Computed values

Q: What does SOGGA11 give for rocksalt YC?
A: The N(E) within ~0.2 eV of EF is 0.830 states/eV per atom, the mean magnitude of the group velocity on the Fermi surface is 5.340 10⁵ m/s and the energy difference ΔE with respect to the Cmcm phase is -40.91 meV/atom.

Task: estimate the HSE result for YPdAl5 (P4/mmm) (+1% uniaxial strain along [100], other dimensions held).
Answer: theoretical E_gap 0.00 eV

Q: What does rev-vdW-DF2 give for ordered InFeS0.5Te1.5 (P3m1)?
A: The net magnetic moment μ is 0.38 μB per atom.

Q: What does optPBE-vdW give for TlAgMnSnI6 (R3)?
A: The average volume per atom is 38.6 Å^3/atom.

Q: What does LDA give for PbSb2O6 (P-31m) (-1.5% biaxial strain in the (0001) plane)?
A: The direction-averaged hole mass mh (harmonic mean) is 0.626 m0, the energy relative to the unstrained structure is 5.559 meV/atom and the direction-averaged in-plane stress σip (positive for tension) is -4.184 GPa.

Q: What does GGA-PBEsol give for BaRuN3 (Pmc2_1)?
A: The N(E) within ~0.2 eV of EF is 0.260 states/eV per atom.

Task: estimate the GGA-PBEsol result for LiAlSnSe4 (I-4).
Answer: average volume per atom 25.8 Å^3/atom

Q: What does r²SCAN give for Zn8SeTe7 (Pmm2)?
A: The incompressibility is 51 GPa.

Q: What does GGA-PBEsol give for Pd2ScTe3 (P-3m1) (remark: without LO-TO splitting)?
A: The top zone-centre optical mode is 207 cm^-1.

Task: estimate the MS-PBEl result for Mn3As (Pm-3n) (remark: doubtful).
Answer: average volume per atom 12.1 Å^3/atom

Q: What does r²SCAN give for Pb2Cd3SeTe4 (Immm)?
A: The length of lattice vector a is 4.353 Å, the b is 6.306 Å, the c lattice constant is 21.72 Å, the density is 7.468 g/cm^3 and the ⟨dNN⟩ is 3.008 Å.

Task: estimate the WC result for ordered Cd0.5Hg0.25Zn0.25Te (Cm).
Answer: direction-averaged hole mass mh (harmonic mean) 0.094 m0

Task: estimate the MVS result for K3TaSeTe3 (R3m).
Answer: direction-averaged hole mass mh (harmonic mean) 0.690 m0

Q: What does DD-r2SCANH give for RbMgAuTe2 (Cmme)?
A: The theoretical E_gap is 3.32 eV.

Q: What does r²SCAN give for Nb11W (Immm)?
A: The length of lattice vector a is 4.642 Å, the b is 9.303 Å, the c lattice constant is 9.898 Å, the density is 9.369 g/cm^3, the ⟨dNN⟩ is 2.821 Å and the shortest W nearest-neighbour distance is 2.805 Å.

Task: estimate the sX-LDA result for TlCdCrCl6 (P312).
Answer: maximum local spin moment 3.255 Bohr magnetons

Q: What does EAM (force field) give for WPd12 (Im-3)?
A: The incompressibility is 182 GPa.

Q: What does r²SCAN give for Sr2RhCdN (P4/mmm)?
A: The incompressibility is 66 GPa.

Task: estimate the N12 result for La2Pd3PtAgGa3 (Cm) (-3% biaxial strain in the (001) plane).
Answer: N(E) within ~0.4 eV of EF 0.503 states/eV per atom

Q: What does HSE12 give for ZrCu4Zn (F-43m) (remark: without LO-TO splitting)?
A: The top zone-centre optical mode is 328 cm^-1.

Task: estimate the GGA-PBEsol result for Ru3Ni2Cu (P4mm) (-1.5% biaxial strain in the (001) plane).
Answer: average volume per atom 12.1 Å^3/atom

Q: What does r2SCAN+rVV10 give for Fe4PtPdNi2 (Cmmm) (at 2.5 GPa)?
A: The average volume per atom is 12.3 Å^3/atom.

Task: estimate the HSE result for Cr5Cu (P4/mmm).
Answer: theoretical E_gap 0.00 eV

Q: What does SevenNet-l3i5 (machine-learned potential) give for NbCo4Al3 (I4/mmm)?
A: The average volume per atom is 12.5 Å^3/atom.